AlN, substitutional gallium impurity at the aluminum site complexed with a vacant aluminum site, charge 0, spin 3/2, about Cs symmetry, nucleus: Al with 4 N at 1.86 to 1.89 Å, 1.86 Å from the atom with the most spin, mean of 2 alike, the lower in isotropic coupling's size of 2 such
functional: PBEsol on HSE06 geometries
remark: the isotropic part lacks core polarization
isotropic hyperfine parameter a for ²⁷Al: -6.75 MHz
²⁷Al anisotropic hyperfine constant b (A∥ = a + 2b): 0.37 MHz

corundum (Al2O3), ruthenium in an interstitial position, charge +1, spin 1/2, about Ci symmetry, nucleus: Al with 6 O at 1.84 to 2.05 Å, 2.84 Å from the atom with the most spin, mean of 2 alike
functional: r2SCAN on HSE06 geometries
remark: the isotropic part lacks core polarization
isotropic hyperfine parameter a for ²⁷Al: -3.11 MHz
²⁷Al anisotropic hyperfine constant b (A∥ = a + 2b): 0.71 MHz